According to PBEsol, the (101) surface of Ir3Ge [I4/mcm] (8.8 Å film) has a surface energy of 2.25 J m-2.

At the SevenNet-l3i5 (machine-learned potential) level, the tetragonal AlZn(110) surface [P4/mmm] (9.9 Å thick film) shows a surface energy of 0.71 J m-2.